1. polar orthorhombic (Pca21) HfO2 with Y on 6.25% of the cation sites and compensating vacancies on 1.56% of the O sites, (111) film at -2% biaxial strain, one quasi-random Hf30Y2O63 cell: r2SCAN+rVV10 average QTAIM atomic charge of Y 2.23 e, average QTAIM atomic charge of Hf 2.72 e, average QTAIM atomic charge of O -1.37 e